With HSE06 on r2SCAN geometries, we obtain for Sn substituting for Ga at the Ga-core Lomer edge dislocation in GaAs (F-43m, cubic) (Burgers vector 1/2⟨110⟩, line along ⟨110⟩, glide plane (001), core structure: 5/7 ring, one defect per 16.0 Å of line) (remark: the same calculation in r2SCAN missed its lab check in Si; includes the potential of a charged line, which depends on the cell; the crystal between the cell's cores is strongly sheared) a binding energy to the dislocation (positive if they attract, Fermi level 0.28 eV above the valence band) of 0.84 eV and a binding energy to the dislocation (positive if they attract, Fermi level 0.69 eV above the valence band) of 0.84 eV.
With r2SCAN, we obtain for nickel interstitial at the Ga-core 30-degree Shockley partial in GaP (F-43m, cubic) (Burgers vector 1/6⟨112⟩, line along ⟨110⟩, glide plane (111), core structure: glide set, with its core atoms paired along the line, one defect per 15.4 Å of line) (remark: this method missed its lab check in Si) a binding energy to the dislocation (positive if they attract, Fermi level 0.42 eV above the valence band) of 0.76 eV and a binding energy to the dislocation (positive if they attract, Fermi level 1.47 eV above the valence band) of 0.61 eV.
Calculations on O on C's site at the Si core of the Lomer edge dislocation in SiC (F-43m) (Burgers vector 1/2⟨110⟩, line along ⟨110⟩, glide plane (001), core structure: 5/7 ring, one defect per 12.3 Å of line) with dielectric-dependent r2SCAN hybrid on r2SCAN geometries (remark: the same calculation in r2SCAN missed its lab check in Si; the crystal between the cell's cores is strongly sheared) yield a binding energy to the dislocation (positive if they attract, charge +2) of 1.63 eV.
Calculations on As_Si at the perfect screw dislocation in Si (Fd-3m, cubic) (Burgers vector 1/2⟨110⟩, line along ⟨110⟩, core structure: glide set, reconstructed with a double period, one defect per 15.4 Å of line) with HSE06 on r2SCAN geometries (remark: the same calculation in r2SCAN missed its lab check) yield a binding energy to the dislocation (positive if they attract, charge +1) of 0.08 eV.